Task: estimate the rev-vdW-DF2 result for Mo(C6H6)2 adsorbed on Si-terminated hexagonal MoSi2(10-11).
Answer: longest Mo-C bond length within the adsorbate 2.31 Å and longest C-C bond length within the adsorbate 1.43 Å